Simulation summary

Task: estimate the PET-OMat-S (machine-learned potential) result for hexagonal Cu3Mo in P-6m2.
Answer: formation energy per atom 0.20 eV per atom